Crystal, Symmetry, Case, Functional, Remark, Result
RbLiAu2, P4/mmm, at 8 GPa, BLYP, doubtful, average vF 6.106 10⁵ m/s
Co₆SnGeC₂, "P4/mmm, No. 123", -, PW91, -, total magnetic moment per atom 0.21 μB/atom